Simulation summary

SrPtGa2 in Cmcm; r2SCAN; hyperbolic window width 0.00 eV; mean ε2 over 800–2500 nm (interband only, no Drude term) 31
MgAg6Al5 in Cmmm; r2SCAN; hyperbolic window width 0.00 eV; mean ε2 over 800–2500 nm (interband only, no Drude term) 53
Ca2LaNi4Ga2 in C2/m; r2SCAN; hyperbolic window width 0.00 eV; mean ε2 over 800–2500 nm (interband only, no Drude term) 32
Zr4PdAg in P4/mmm; r2SCAN; hyperbolic window width 0.00 eV; mean ε2 over 800–2500 nm (interband only, no Drude term) 40
ScCuAu2 in Pmmn; r2SCAN; hyperbolic window width 0.00 eV; mean ε2 over 800–2500 nm (interband only, no Drude term) 31
PdPtSi in P-62m; r2SCAN; hyperbolic window width 0.03 eV; mean ε2 over 800–2500 nm (interband only, no Drude term) 20
Sr2Pd4GaSn3 in P-4m2; r2SCAN; hyperbolic window width 0.00 eV; mean ε2 over 800–2500 nm (interband only, no Drude term) 36
Sr2Pt3AuZn4 in P-4m2; r2SCAN; hyperbolic window width 0.00 eV; mean ε2 over 800–2500 nm (interband only, no Drude term) 38